| crystal | symmetry | system | method | remark | result |
|---|---|---|---|---|---|
| rhombohedral perovskite lanthanum gallium oxide | - | Ga_La center | DD-RSH-CAM | - | transition level above valence band (+2/+1) 1.72 eV; transition level below conduction band (+2/+1) 4.78 eV; transition level above valence band (+1/0) 1.75 eV; transition level below conduction band (+1/0) 4.74 eV; transition level above valence band (0/-2) 4.03 eV; transition level below conduction band (0/-2) 2.47 eV |
| Be2GeSiP4 | I-4 | C on P's site | HSE06 hybrid DFT | - | transition level above valence band (0/-1) 0.06 eV; transition level below conduction band (0/-1) 1.52 eV |
| L10 NiPt | P4/mmm | dilute As solute | r2SCAN meta-GGA | it replaces Ni; with a chemical potential of -0.16 eV for the replaced atom | heat of solution from its element 0.02 eV |
| Ge3 Y5 | P63/mcm | dilute Pd impurity | r2SCAN meta-GGA | it replaces Ge; with a chemical potential of -2.47 eV for the replaced atom | heat of solution from its element -1.30 eV |